Compound  System  Functional  Electron work function [eV]
CaAu2GaAl  (100) slab, about 8 Å thick  DFT (PBEsol)  3.98